formula; space group; functional; remark; result
SrAl2Ge2; I4/mmm; r²SCAN; -; "field gradient Vzz (Sr) 0.20 ×10²¹ V/m²; field gradient's asymmetry (Sr) 0.00; quadrupole coupling size (Sr) 1.50 MHz; highest NQR line (Sr) 0.250 MHz; field gradient Vzz (Al) 0.27 ×10²¹ V/m²; field gradient's asymmetry (Al) 0.00"
La6CuIn3; Pnnm; r²SCAN; -; "mean Bader basin volume (La) 27.7 Å³; mean Bader basin volume (Cu) 26.8 Å³; mean Bader basin volume (In) 41.0 Å³"
SrGaH5; Pnma; r²SCAN; -; "mean Bader charge (Sr) 1.55 e; mean Bader charge (Ga) 1.11 e; mean Bader charge (H) -0.53 e"
BaAg2AuZn; Imm2; r²SCAN; -; bulk modulus 56 GPa
MnTiV4O12; C2; r2SCAN+U; -; "gap slope with pressure -10.4 meV/GPa; calculated gap slope with log volume 0.50 eV; calculated least direct gap slope with log volume 0.50 eV; log moment slope with log volume 0.08; hydrostatic bulk modulus 48.5 GPa"
LaMg5Ge2; Immm; r²SCAN; -; "interband ε2 (3 eV) 17; interband ε2 (5 eV) 5.0"
Ba2AuUS5; Cmc2_1; r2SCAN+rVV10; -; formation energy -1.74 eV/atom
Pt8ZnB2; C2/m; r²SCAN; -; "states at Fermi level with spin-orbit coupling 0.43 per eV per atom; cohesive energy with spin-orbit coupling 5.17 eV/atom"
Ca2Cu3Si; R-3m; r²SCAN; -; states at the Fermi level 0.41 per eV per atom
Ba2Ag5Zn3; P-4m2; r²SCAN; -; "nearest neighbours (Ag–Zn) 2.62 Å; nearest neighbours (Zn–Zn) 2.62 Å; nearest neighbours (Ag–Ag) 2.81 Å; nearest neighbours (Ba–Ag) 3.53 Å"
Pt7CuBi2Sb2; I4/mmm; r²SCAN; -; "electrons per atom (filled shells, Bi 6p) 3.0; band centre from the Fermi level (filled shells, Bi 6p) -3.57 eV; electrons per atom (filled shells, Sb 5s) 1.7; band centre from the Fermi level (filled shells, Sb 5s) -9.86 eV; electrons per atom (filled shells, Sb 5p) 3.2; band centre from the Fermi level (filled shells, Sb 5p) -3.95 eV"
LaSb3; Pm-3m; r2SCAN+rVV10; -; "states at the Fermi level per eV per atom of its element (La 5d) 0.36; states at the Fermi level per eV per atom of its element (La 4f) 0.16; states at the Fermi level per eV per atom of its element (Sb 5s) 0.045; states at the Fermi level per eV per atom of its element (Sb 5p) 0.49"
C9H14O3; P-1; HSE; -; "calculated least direct gap 4.55 eV; calculated band gap with spin-orbit coupling 4.50 eV"
LiIn2NpBr6; P2_1/c; r2SCAN+U; -; "other spins edge below the valence band top 0.38 eV; other spins edge above the conduction band bottom 0.46 eV"
AgP10; P-1; r2SCAN+rVV10; -; "electron mass (at 4° from [01−1]) 0.45 m_e; electron mass (at 10° from [011]) 1.4 m_e; electron mass (at 3° from a) 2.9 m_e"
CuNpO4; P2_1/c; r²SCAN; -; "nearest neighbours (Np–O) 1.88 Å; nearest neighbours (Cu–O) 1.92 Å"
Cs2OsCl4F2; I4/mmm; r2SCAN+rVV10; -; electron mass (in the ab plane) 28 m_e
Rb4Dy3NpS8; R-3m; r2SCAN+rVV10; 4f levels left out; "energy above hull 2 meV/atom; density 5.03 g/cm³; net moment without 4f moments 4 μB per formula unit; formation energy with spin-orbit coupling -2.093 eV/atom"
Ga5Sn2; C2/m; r²SCAN; -; states at the Fermi level 0.37 per eV per atom
Rh2PtSb; Immm; r²SCAN; -; "electrons per atom (filled shells, Sb 5p) 3.1; band centre from the Fermi level (filled shells, Sb 5p) -5.24 eV"
LaHgSi; Cmcm; r²SCAN; -; "width of hyperbolic range 0.00 eV; mean interband ε2 from 800 to 2500 nm 29"
Rb2PaTaO6; P4mm; r²SCAN; -; "nearest neighbours (Ta–O) 1.82 Å; nearest neighbours (Pa–O) 2.17 Å; nearest neighbours (Rb–O) 2.96 Å"
MgIrNbO6; P4_2nm; r²SCAN; -; "shear modulus 90.5 GPa; Young's modulus 235 GPa; Poisson ratio 0.30; density 6.74 g/cm³; hydrostatic bulk modulus 193 GPa; universal anisotropy index 1.4"
Fr2AgAsS4; P-1; r2SCAN+rVV10; -; "electrons per atom (filled shells, Ag 4d) 9.8; band centre from the valence band top (filled shells, Ag 4d) -2.77 eV; electrons per atom (filled shells, As 4s) 1.4; band centre from the valence band top (filled shells, As 4s) -12.88 eV; electrons per atom (filled shells, As 4p) 2.7; electrons per atom (filled shells, S 3p) 4.8"